Within r2SCAN on r2SCAN+rVV10 geometries, an isolated slab with 6 metal-atom layers built from bulk P42/nmc ZrO$_2$ in the (101) orientation (1 Al replacing Zr plus 1 F replacing O per 45 Å² cell, dopants one cation layer below the surface, no adsorbates, indices w.r.t. the 3.6 × 3.6 × 5.2 Å cell) (remark: the same calculation in r2SCAN+rVV10 missed its lab check) is found to have an energy change on moving Al from the slab center to the given site (negative if downhill) of -0.273 eV per Al.